Simulation summary

Calculations on a surface Al atom (bonded to 2 F and 2 O; 2.4 Å below the surface's top heavy atom) of Al2O3 (amorphous, 7.2 surface F per nm²) with r²SCAN on r²SCAN+rVV10 geometries (remark: one small patch, and a learned potential made the glass; the surface is metastable, as it has a lower form) yield a Bader charge of Al (ground state) of 2.50 e and a Bader charge of Al (with the core hole, counting its charge) of 3.01 e.

Calculations on [Co(H2O)6]³⁺ + C2H3O2⁻ ⇌ [Co(C2H3O2)(H2O)5]²⁺ + H2O in water (ligand, in any protonation state: acetate) with LC-ωPBE-D3(BJ)/SMD//B3LYP-D4 with no outer waters (remark: the same calculation in ωB97M-V/SMD missed its lab check; the method's mean absolute error on like measurements is 8.8 log units) yield a log10 of the binding constant at 25 °C of 17.7.